First-principles data

## diamond cubic Si, pair made of substitutional In and a F interstitial defect, charge 0, atom: In with 1 F at 2.16 Å and 3 Si at 2.48 to 2.50 Å, part of the defect
PBEsol ΔSCF on r2SCAN geometries results
remark: such values missed their lab check, which had only other elements; one k-point can split like atoms by about 0.3 eV
In 3d core-level binding energy shift relative to substitutional In on the Si site in charge state -1: 0.83 eV

## amorphous oxide with a metal composition of In:Ga:Zn = 4:1:1, In atom (neighbours O at 2.06, 2.07, 2.10, 2.18, 2.29 and 2.54 Å; nearest metal Zn at 3.07 Å), pristine, quenched model 1
LAK ΔSCF on r2SCAN geometries results
remark: not checked against measurements; a learned potential made the glass
In 3d core-level binding energy shift relative to the In average in the defect-free film: -0.06 eV

## bixbyite In2O3 (space group Ia-3), interstitial F, charge -1, atom: In with 6 O at 2.15 to 2.32 Å and 1 F at 2.23 Å, 2.2 Å from the defect
HSE06 ΔSCF on r2SCAN geometries results
remark: such values missed their lab check, which had only other elements
In 3d core-level shift relative to the same site in the perfect crystal: -0.35 eV
In 3d BE shift referenced to the mean over In sites in the pristine host: -0.34 eV

## amorphous oxide with a metal composition of In:Ga:Zn = 2:3:1, In atom (neighbours O at 2.07, 2.09, 2.18 and 2.27 Å; H at 1.79 Å; nearest metal Ga at 3.04 Å; 1.79 Å from the defect) at interstitial H (charge -1; as H on metal; nearest metals In at 1.8 Å, In at 2.1 Å, Ga at 2.9 Å, In at 3.0 Å and Ga at 3.4 Å)
r2SCAN ΔSCF results
remark: not checked against measurements; a learned potential made the glass; usually not the lowest form at this charge; without the cell's charged background, about 0.2 eV higher per unit of positive charge
In 3d core-level binding energy shift relative to the In average in the defect-free film: -0.42 eV

## reduced-density amorphous InGaZnO$_4$ (ρ = 4.75 g cm⁻³), In atom (with a share of the trapped electrons; neighbours O at 2.12, 2.14, 2.16 and 2.33 Å; nearest metal In at 2.90 Å; 3.68 Å from the defect) at an O vacancy holding one H (charge -1; as H on metal; the missing O was bonded to 3 In; nearest metals In at 2.0 Å, In at 2.2 Å, In at 2.3 Å, Ga at 3.2 Å and Zn at 3.6 Å)
LAK ΔSCF on r2SCAN geometries results
remark: not checked against measurements; a learned potential made the glass; it may ionize in a larger cell; metals trap two of the electrons, and in HSE06 such forms are almost never as stable as charge +1; without the cell's charged background, about 0.2 eV higher per unit of positive charge
In 3d core-level binding energy shift relative to the In average in the defect-free film: -0.76 eV

## HfO$_2$ on In$_3$GaZn$_2$O$_8$ (both amorphous), In atom (bonded to 6 O at 2.10 to 2.30 Å; 2.4 Å into the amorphous In3GaZn2O8 from the interface) in a stack
HSE06 ΔSCF results
remark: atoms' shifts narrowly missed their lab check; one small model of the interface
In 3d CLS vs. mean BE inside a-In$_3$GaZn$_2$O$_8$: -0.18 eV

## amorphous oxide with a metal composition of In:Ga:Zn = 2:1:3, metal with a share of the trapped electrons at interstitial H (charge -1; with two electrons trapped on metals)
LAK ΔSCF on r2SCAN geometries results
remark: not checked against measurements; a learned potential made the glass; without the cell's charged background, about 0.2 eV higher per unit of positive charge; some sites may ionize in a larger cell; most sites include a lasting rearrangement of the glass; most sites are probably less stable than at charge +1
average In 3d chemical shift at 6 indium sites from the mean indium binding energy in the defect-free film: -0.27 eV
minimum In 3d core-level shift (CLS) across 6 In sites, referenced to the mean In binding energy in the defect-free film: -0.66 eV
maximum ΔE$_B$(In 3d) over 6 In-occupied sites, referenced to the mean for In in the defect-free film: 0.16 eV

## amorphous In-Ga oxide (In:Ga = 1:1), In atom (neighbours O at 2.14, 2.16, 2.22, 2.22 and 2.32 Å; H at 1.87 Å; nearest metal In at 3.17 Å; 1.87 Å from the defect) at interstitial H (charge -1; as H on metal; nearest metals In at 1.9 Å, In at 2.3 Å, In at 2.7 Å, In at 3.2 Å and Ga at 3.4 Å)
LAK ΔSCF on r2SCAN geometries results
remark: not checked against measurements; a learned potential made the glass; usually not the lowest form at this charge; without the cell's charged background, about 0.2 eV higher per unit of positive charge
In 3d core-level binding energy shift relative to the In average in the defect-free film: 0.00 eV

## amorphous oxide with a metal composition of In:Ga:Zn = 1:4:1, random atom, defect-free
r2SCAN ΔSCF results
remark: not checked against measurements; a learned potential made the glass
In 3d binding energy minus its mean over In atoms in the defect-free film, highest of 4 sites: 0.12 eV
In 3d binding energy shift scatter (1σ, 4 sites): 0.26 eV
mean O 1s core-level binding-energy shift over 16 sites (relative to the O mean in the defect-free film): 0.19 eV
O 1s core-level binding energy shift relative to the O average in the defect-free film (minimum over 16 sites): -0.40 eV
O 1s binding energy minus its mean over O atoms in the defect-free film, highest of 16 sites: 1.09 eV
O 1s binding energy shift scatter (1σ, 16 sites): 0.43 eV

## amorphous oxide with a metal composition of In:Ga:Zn = 1:1:2, metal with a share of the trapped electrons at an O vacancy holding one H (charge -1; with two electrons trapped on metals)
HSE06 ΔSCF on r2SCAN geometries results
remark: not checked against measurements; a learned potential made the glass; without the cell's charged background, about 0.2 eV higher per unit of positive charge; most sites may ionize in a larger cell; most sites include a lasting rearrangement of the glass; most sites are probably less stable than at charge +1
average In 3d chemical shift at 14 indium sites from the mean indium binding energy in the defect-free film: -0.39 eV
minimum In 3d core-level shift (CLS) across 14 In sites, referenced to the mean In binding energy in the defect-free film: -0.81 eV
maximum ΔE$_B$(In 3d) over 14 In-occupied sites, referenced to the mean for In in the defect-free film: 0.02 eV
mean In 3d core-level binding-energy shift over the 3 sites bonded to 3 O (relative to the In mean in the defect-free film): -0.12 eV
mean In 3d core-level binding-energy shift over the 9 sites bonded to 4 O (relative to the In mean in the defect-free film): -0.50 eV

## amorphous oxide with a metal composition of In:Ga:Zn = 5:1:3, In atom (neighbours O at 2.10, 2.12, 2.13, 2.13 and 2.17 Å; nearest metal Zn at 2.94 Å; 2.32 Å from the defect) at an O vacancy (charge +2; the missing O was bonded to 2 In, 1 Ga and 1 Zn; nearest metals In at 2.3 Å, In at 2.3 Å, Zn at 2.5 Å, Ga at 2.9 Å and In at 3.3 Å)
LAK ΔSCF on r2SCAN geometries results
remark: not checked against measurements; a learned potential made the glass; the structure isn't a minimum in HSE06; includes a lasting rearrangement of the glass; without the cell's charged background, about 0.2 eV higher per unit of positive charge
In 3d core-level binding energy shift relative to the In average in the defect-free film: 0.29 eV

## amorphous In-Ga-Zn oxide (In:Ga:Zn = 2:1:1), In atom (with a share of the trapped electrons; neighbours O at 2.12, 2.12, 2.13 and 2.58 Å; nearest metal In at 2.73 Å; 4.97 Å from the defect) at interstitial H (charge -1; as a hydroxyl; nearest metals In at 2.7 Å, In at 2.8 Å, In at 2.9 Å, Ga at 2.9 Å and Ga at 2.9 Å)
r2SCAN ΔSCF results
remark: not checked against measurements; a learned potential made the glass; metals trap two of the electrons, and in HSE06 such forms are almost never as stable as charge +1; includes a lasting rearrangement of the glass; without the cell's charged background, about 0.2 eV higher per unit of positive charge
In 3d core-level binding energy shift relative to the In average in the defect-free film: -0.36 eV

## amorphous oxide with a metal composition of In:Ga:Zn = 3:1:2, In atom (neighbours O at 2.04, 2.15, 2.16 and 2.29 Å; H at 1.85 Å; nearest metal In at 3.22 Å; 1.85 Å from the defect) at an O vacancy holding one H (charge +1; as H on metal; the missing O was bonded to 2 In, 1 Ga and 1 Zn; nearest metals In at 2.0 Å, In at 2.2 Å, Ga at 2.3 Å, Zn at 2.9 Å and Ga at 3.3 Å)
HSE06 ΔSCF on r2SCAN geometries results
remark: not checked against measurements; a learned potential made the glass; without the cell's charged background, about 0.2 eV higher per unit of positive charge
In 3d core-level binding energy shift relative to the In average in the defect-free film: 0.04 eV

## amorphous In-Zn oxide (In:Zn = 1:2), In atom (with a share of the trapped electrons; neighbours O at 2.17, 2.20, 2.34 and 2.45 Å; nearest metal Zn at 2.68 Å; 2.53 Å from the defect) at interstitial H (charge -1; as a hydroxyl; nearest metals Zn at 2.5 Å, Zn at 2.5 Å, In at 2.5 Å, Zn at 2.6 Å and Zn at 2.8 Å)
r2SCAN ΔSCF results
remark: not checked against measurements; a learned potential made the glass; metals trap two of the electrons, and in HSE06 such forms are almost never as stable as charge +1; without the cell's charged background, about 0.2 eV higher per unit of positive charge
In 3d core-level binding energy shift relative to the In average in the defect-free film: 0.06 eV

## amorphous ternary oxide containing indium and gallium in a mole ratio of 2 to 1, In atom (with a share of the trapped electrons; neighbours O at 2.07, 2.18, 2.27 and 2.62 Å; nearest metal In at 2.78 Å; 2.53 Å from the defect) at interstitial H (charge -1; as a hydroxyl; nearest metals Ga at 2.4 Å, In at 2.5 Å, Ga at 2.6 Å, In at 2.6 Å and In at 2.7 Å)
r2SCAN ΔSCF results
remark: not checked against measurements; a learned potential made the glass; metals trap two of the electrons, and in HSE06 such forms are almost never as stable as charge +1; without the cell's charged background, about 0.2 eV higher per unit of positive charge
In 3d core-level binding energy shift relative to the In average in the defect-free film: -0.35 eV

## amorphous oxide with a metal composition of In:Ga:Zn = 10:1:1, metal with a share of the trapped electrons at an O vacancy holding one H (charge -1; with two electrons trapped on metals)
r2SCAN ΔSCF results
remark: not checked against measurements; a learned potential made the glass; without the cell's charged background, about 0.2 eV higher per unit of positive charge; most sites may ionize in a larger cell; some sites include a lasting rearrangement of the glass; most sites are probably less stable than at charge +1
average In 3d chemical shift at 11 indium sites from the mean indium binding energy in the defect-free film: -0.41 eV
minimum In 3d core-level shift (CLS) across 11 In sites, referenced to the mean In binding energy in the defect-free film: -1.03 eV
maximum ΔE$_B$(In 3d) over 11 In-occupied sites, referenced to the mean for In in the defect-free film: -0.03 eV
mean In 3d core-level binding-energy shift over the 3 sites bonded to 3 O (relative to the In mean in the defect-free film): -0.44 eV
mean In 3d core-level binding-energy shift over the 6 sites bonded to 4 O (relative to the In mean in the defect-free film): -0.49 eV